First-principles data

rev-vdW-DF2 on r²SCAN+rVV10 geometries predicts that one Zr atom on free-standing pristine monolayer 1T-PtSe2 (remark: the same calculation in r2SCAN+rVV10 missed its lab check) has an E_ads at the most favorable site, referenced to the isolated atom, positive for binding of 7.48 eV and an energy of the transition state for crossing the sheet, with the free atom as zero of -4.08 eV.
HSE06+rVV10 on r²SCAN+rVV10 geometries gives single Au atom on a freestanding h-BN sheet, one layer thick, with one N atom removed (remark: the same calculation in r2SCAN+rVV10 missed its lab check) an E_ads at the most favorable site, referenced to the isolated atom, positive for binding of 3.36 eV, an energy of the transition state for crossing the sheet, with the free atom as zero of 0.18 eV, an energy of the lowest-energy site referenced to the adatom on the pristine sheet of -3.04 eV and a transition-state energy for passing through the sheet, relative to an adatom on the pristine sheet of 0.51 eV.